First-principles data

1. dissociation of adsorbed CH4 into adsorbed CH3 and H on Mo(111): r2SCAN+rVV10//rev-vdW-DF2 (remark: the same calculation in rev-vdW-DF2 missed its lab check) activation energy from the adsorbed reactant 0.68 eV, transition-state energy relative to the gas-phase reactant 0.41 eV
2. gaseous VCl3(SH), name: trichloro(sulfanyl)vanadium: ωB97M-V//ωB97X-D3(BJ) cation energy change on optimisation from the neutral molecule's geometry -0.22 eV, E(anion, optimized) − E(anion, neutral geometry) -0.51 eV
3. Si(100)-(2×1):H with one H on each dimer atom, etch step (*Ge)(*Si)(*SiH)SiF + HF(g) → (*Ge)(*SiH)SiF2 + *SiH (HF breaking the Si-Si back bond; Ge in place of one of the site's Si neighbours), 1.18 nm² supercell: r2SCAN+rVV10 Si-F separation at the saddle point (bond formed in the reaction) 1.95 angstrom, Si-H separation at the saddle point (bond formed in the reaction) 1.91 angstrom, r(F-H) at the TS, bond broken 1.07 angstrom, r‡(Si-Si), bond cleaved in the reaction 2.74 angstrom, ν_imag of the transition state (lower bound) 507 1/cm
4. amorphous SiO2 with 4.1 OH/nm², band of the Si-O stretch of O bonded to Hf and Si (the lower in wavenumber of 2 such; one mode per cell) at the reacting site after the step O-H* + O-Hf(C5H5)(NMe2)2* → (O)2Hf(C5H5)(NMe2)* + HNMe2 (earlier: HfCp(NMe2)3 binds at O-H and loses NMe2 as HNMe2), 1.5 nm² surface cell: r2SCAN+rVV10 (remark: not checked against measurements; one small patch, and a learned potential made the glass; the product may have lower forms) surface-normal component of the infrared intensity per cell 7.4 km/mol
5. amorphous ternary oxide containing gallium and zinc in a mole ratio of 1 to 2, O atom (bonded to 2 Ga and 1 Zn; 2.75 Å from the defect) (the lower in coupling of 2 such) at an O vacancy (charge +2; the missing O was bonded to 1 Ga and 2 Zn; nearest metals Zn at 2.1 Å, Ga at 2.5 Å, Zn at 2.5 Å, Ga at 2.6 Å and Ga at 3.7 Å): HSE06 on r2SCAN geometries (remark: such values missed their lab check; a learned potential made the glass) C_Q (e²qQ/h) of ¹⁷O 4.51 MHz
6. isolated neutral Mo–Sn diatomic system, state: lowest found, energy reference: free atoms: scalar-relativistic LDA (remark: not checked against measurements) potential energy of interaction with the atoms 0.8 Å apart 589.6 eV, potential energy of interaction with the atoms 0.9 Å apart 362.5 eV, potential energy of interaction with the atoms 1 Å apart 232.4 eV, potential energy of interaction with the atoms 1.1 Å apart 152.7 eV, potential energy of interaction with the atoms 1.2 Å apart 101.1 eV, potential energy of interaction with the atoms 1.3 Å apart 67.07 eV
7. gas-phase silylation SiH(N(CH3)2)3 + SiH4 → CH3N(CH3)Si(N(CH3)2)(SiH3)N(CH3)CH3 + H2: r2SCAN-D4//ωB97X-D3(BJ) (remark: not checked against measurements) ΔH‡(298 K) relative to separated reactants on the singlet surface 251.7 kJ mol⁻¹
8. Cu2O(100) with 5.6×10¹⁴ cm⁻² bridging OH (copper native oxide model), MoF6 adsorbed, surface cell area 1.43 nm²: HSE06-D3(BJ)//r2SCAN+rVV10 (remark: not checked against measurements; a structure isn't fully relaxed; an electron probably moves on adsorption; its electronic state is in doubt; the adsorbed molecule is an ion) ΔE_ads for the molecularly adsorbed state (negative = stable) -1.41 eV
9. ligand-exchange pathway from CuCl + Al(C2H5)3 to Cu(C2H5) + Al(C2H5)2Cl in the gas phase: PW6B95-D3(BJ)//ωB97X-D3(BJ) (remark: not checked against measurements) enthalpy of the singlet transition state for step 2 of 2 relative to the separated reactants at 298 K -140.4 kJ mol⁻¹
10. a-Sc2O3, one H2O molecule, at the minimum-energy site of one simulation cell, centre 1.94 Å from the closest atom of the guest-free glass, closest contact H···O = 1.34 Å: PBE0-D3(BJ) on r2SCAN+rVV10 geometries (remark: not checked against measurements; a learned potential made the glass; for the intact gas, which may also react with the glass) insertion energy (from the gas phase, negative when bound) -0.12 eV
11. zinc telluride [F-43m, no. 216], (110) APB, at +2% equibiaxial in-plane strain, after lateral sliding from ideal registry: PBEsol on r2SCAN geometries (remark: not checked against measurements) planar fault energy 1029 mJ/m²
12. alpha-aluminum oxide [R-3c, no. 167], interstitial Ni atom: HSE06 hybrid DFT (remark: a lower state may be missing; less sure for a partly filled d or f shell; the host's gap may be too narrow; this method missed its lab check) trap level Et − Ev (0/2−) 7.39 eV, trap depth Ec − Et (0/2−) 0.72 eV
13. cubic BAs [F-43m], Zn on B's site, charge -1, no free-carrier scattering, 1e20 defects/cm³: r2SCAN + T-matrix and Boltzmann transport (remark: this method missed its lab check on dopants that give free carriers) phonon heat conductivity at a temperature of 200 K 212 W m⁻¹ K⁻¹, phonon heat conductivity at a temperature of 400 K 133 W m⁻¹ K⁻¹, phonon heat conductivity at a temperature of 600 K 104 W m⁻¹ K⁻¹
14. amorphous indium gallium zinc oxide with an atomic ratio of In:Ga:Zn = 2:1:1, O atom (bonded to 2 In and 1 Ga; 3.57 Å from the defect) at an O vacancy (charge +2; the missing O was bonded to 2 In and 1 Zn; nearest metals In at 2.5 Å, In at 2.5 Å, Zn at 2.6 Å, Ga at 2.7 Å and Ga at 3.4 Å): r2SCAN meta-GGA (remark: not checked against measurements; a learned potential made the glass; without the cell's charged background, about 0.2 eV higher per unit of positive charge; with the core hole its sign may differ) initial-state chemical shift of the O 1s binding energy from its mean in the defect-free film 0.08 eV, O 1s binding energy shift in the initial-state approximation, relative to the same atom without the defect -0.01 eV
15. Ga dangling bond (backed by three N) with Si in place of the Ga near the interface of Al2O3 on Al0.25Ga0.75N(0001), depth 0.8 Å in the Al0.25Ga0.75N, Ga-polar (0001) face against Al2O3, interface 1: TASK (remark: one site in one model; the same calculation in HSE06 missed its lab check) E(+1/0) − EV, with EV of Al0.25Ga0.75N 2.49 eV
16. bare Cu(111), Cl atom (bonded to 3 Cu of the surface) of reacted SiMeCl3 (split into CH3Cl2Si (on Cu) and Cl (on Cu)), coverage 1.14 per nm²: RPBE ΔSCF on r2SCAN+rVV10 geometries (remark: its lab check passed, but had no case like this; other products may be lower) Cl 2p3/2 binding energy (referenced to the Fermi level, calibrated to one measured line) 198.35 eV
17. the reaction Al(C2H5)2(acac)* → Al(C2H5)(acac)* + C2H5* on Al/Ni-terminated NiAl(110), acac: acetylacetonate: harmonic transition-state theory on RPBE//rev-vdW-DF2 log10 of the reverse rate coefficient in s⁻¹ per surface site at 300 °C, for unit coverages of the reacting species -9.1, log10 of the probability of reaction per surface impingement from the gas at 300 °C -29.7
18. TiN(111), with a full layer of O in the places of the next N, and H on one O in three, reaction O-H* + butanal → O-(butanal·H)*, 0.93 nm² cell: optB88-vdW//r2SCAN+rVV10 (remark: r2SCAN+rVV10 missed its lab check on barriers) activation energy from the adsorbed state 0.41 eV, saddle-point energy relative to the isolated reactants -0.44 eV
19. Me-amd* + SiCl2* formation from SiCl2N(C(CH3)(NCH3))(CH3)* on (100)-oriented, Co/Si-terminated CoSi, Me-amd: N,N'-dimethylacetamidinate: RPBE//rev-vdW-DF2 activation energy from the adsorbed reactant 0.59 eV
20. β-Si3N4(0001) precovered with 6.0 F/nm² and 6.0 NH/nm², with 2.7 N/nm² each then replaced by 3 F, 1.50 nm² supercell: HSE06//r2SCAN+rVV10 (remark: a rebuilt layer, which a real surface needn't reach; this coverage is unstable against its neighbours, or a lower structure was missed) highest occupied energy level in the top half of the slab with respect to vacuum -7.84 eV, E_LUMO − E_vac for the upper half of the slab -1.51 eV
21. m-HfO2 (P21/c), fully relaxed cell: DFT-LDA shortest axis of the pseudocubic unit cell 5.048 angstrom, second-longest pseudocubic lattice parameter 5.142 angstrom, longest pseudocubic axis 5.215 angstrom
22. Sn2Ru [I4/mcm, no. 140], at the r2SCAN equilibrium geometry: LAK vF (Fermi-surface average) 7.02 ×10⁵ m/s
23. polar orthorhombic (Pca21) Hf0.5Zr0.5O2 with Ce on 6.25% of the cation sites, (001) film at -2% biaxial strain, one quasi-random Hf15Zr15Ce2O64 cell: r2SCAN meta-GGA (remark: not checked against measurements) orientationally averaged static dielectric constant, clamped cell 23.1, out-of-plane static relative permittivity of the film, strain-clamped 25.2, average ion-clamped dielectric constant ε∞ 5.02, static dielectric constant along the long a axis at fixed strain 20.1, static dielectric constant along b at fixed strain 24.1, static dielectric constant along the polar c axis at fixed strain 25.2
24. reaction CO* → C* + O* on Al-terminated θ-CuAl2(001) precovered with 10.9 O per nm², supercell area of 1.46 nm²: harmonic transition-state theory on r2SCAN+rVV10//rev-vdW-DF2 (remark: the same calculation in rev-vdW-DF2 missed its lab check on clean surfaces' barriers; the surface itself rearranges; the layer rearranges into a higher form than its reference, and a lower one may exist; the layer has a lower arrangement that the search missed; the saddle has no imaginary mode on a rigid slab; may include a further rebuilding of the surface; the saddle is mainly another motion than the bond's breaking) log10 of the reverse rate coefficient in s⁻¹ per surface site at 300 °C, for unit coverages of the reacting species -17.7
25. silicon carbide [P6_3mc, no. 186], Si-site V at the Si-core 90° partial (Shockley type, basal plane), 4H polytype, Burgers vector 1/3⟨1-100⟩, line along ⟨11-20⟩, glide plane (0001), core structure: glide set, with the double-period reconstruction, one defect per 12.3 Å of line: r2SCAN meta-GGA nearest-neighbour distance of V in the bulk, charge state 0 1.96 angstrom, Lowdin charge of V, bulk defect in charge state 0 1.13 e, Hirshfeld moment on the V atom in the bulk crystal (q = 0) 0.92 μ_B, relaxation volume in the bulk, charge state 0 3.9 Å³
26. polar orthorhombic (Pca21) ZrO2 with Lu on 6.25% of the cation sites and compensating vacancies on 1.56% of the O sites, (001) film at +2% biaxial strain, one quasi-random Zr30Lu2O63 cell: GGA-PBEsol (remark: not checked against measurements) orientationally averaged static dielectric constant, clamped cell 28.6, out-of-plane static relative permittivity of the film, strain-clamped 29.7, average ion-clamped dielectric constant ε∞ 5.42, static dielectric constant along the long a axis at fixed strain 23.7, static dielectric constant along b at fixed strain 32.4, static dielectric constant along the polar c axis at fixed strain 29.7
27. H-passivated Si(001)-2×1, except at the reaction site, with a single subsurface Sn atom just below that site, reaction Cl* + H* → HCl(g) (recombinative desorption) at the two atoms of one dimer (Si-Cl and Si-H), 2.36 nm² supercell: RPBE//r2SCAN+rVV10 (remark: not checked against measurements) ΔE_rxn (separated products) 2.39 eV
28. Si0.5Ge0.5(100)-(2×1):H (1 H per dimer atom), reaction Ge2H6 → GeH3* + GeH3* (opening one of the surface's Si-Ge bonds), surface cell area 1.22 nm²: optB88-vdW//r2SCAN+rVV10 (remark: r2SCAN+rVV10 missed its lab check on barriers; a lower path may exist; one random arrangement of the alloy) activation energy from the adsorbed state 2.29 eV, saddle-point energy relative to the isolated reactants 1.83 eV
29. tetragonal (P42/nmc) Hf0.75Zr0.25O2 with La on 12.5% of the cation sites and compensating vacancies on 3.12% of the O sites, stress-free, one quasi-random Hf21Zr7La4O62 cell: r2SCAN+rVV10 (remark: the tetragonal cell is distorted, and is tetragonal only on average; nearer to cubic than to tetragonal) effective coordination number of oxygen 3.3, mean bond distance of O to its bonded neighbours 2.159 angstrom
30. amorphous InGaZnO4 with 6.9 OH groups/nm², O atom (in HMoO3; bonded to H and Mo; accepting an H bond from O, donating an H bond to O) of the adsorbed product of the step O-MoO2Cl* + H2O → O-MoO2(OH)* + HCl (earlier: MoO2Cl2 binds at O-H and loses Cl as HCl), θ = 0.86 nm⁻²: r2SCAN+rVV10 (remark: one small patch, and a learned potential made the glass; the surface is metastable, as it has a lower form; the product may have lower forms) bond length d(O-H) 1.08 angstrom, bond length d(O-Mo) 1.83 angstrom, H···acceptor distance of the hydrogen bond accepted from O 2.18 angstrom, d(H···O) of the donated H-bond 1.37 angstrom, height above the topmost non-hydrogen atom of the adsorbate-free surface 0.2 angstrom
31. clean (010)-oriented NiSi surface (Pnma convention, b shorter than a and c), surface Ni atom (bonded to H and 4 Si, and to Si of the adsorbate; 0.1 Å above the adsorbate-free surface's top heavy atom) beside reacted SiH3 (split into SiH2 (on Ni and Si) and H (on Si)), θ = 0.89 nm⁻²: RPBE ΔSCF on r2SCAN+rVV10 geometries (remark: its lab check passed, but had no case like this; the thin slab distorts; the surface is metastable, as it has a lower form; its calibration, in a metal, may not carry over; other products may be lower) Ni 2p3/2 binding energy (referenced to the Fermi level, calibrated to one measured line) 853.00 eV
32. niobium [Im-3m, no. 229]: PBEsol + non-self-consistent spin-orbit coupling on rescaled r2SCAN geometries (remark: not checked against measurements) bulk Sharvin conductance per unit area in the [110] direction at room temperature 1.91 ×10¹⁵ S/m²